Crystal, Space group, System, Theory, Remark, Substitution energy E_sub [eV]
4Ha-tantalum diselenide, -, "sulfur dopant on a selenium site (site 1 of 4), substitution level 1/24", HSE06+D3(BJ), doubtful: it includes the strain energy of another functional's geometry, -0.51
TaNaN₂, I4̄2d, "oxygen dopant on a nitrogen site, substitution level 1/16", r2SCAN meta-GGA, -, -1.33
L12 PtFe₃, Pm3̄m, "gallium dopant on an iron site, substitution level 1/24", HSE06 hybrid DFT, "doubtful: the cells may differ in a second way, such as a distortion that only some of them made, so their differences needn't come from the stated change", -2.16
Ag₂Te₂Se, P1̄, "manganese dopant on a silver site (next to 3 Ag and 5 Te), substitution level 1/12", DFT (PBEsol), -, 0.39